formula; symmetry; system; method; calculated band gap E_g [eV]
trigonal Ba2H2O2ClBr; P3m1; -; DSH; 7.77
rhombohedral InScN2; R-3m; +1.5% (0001) biaxial strain, out-of-plane dimension fixed; HSE; 2.24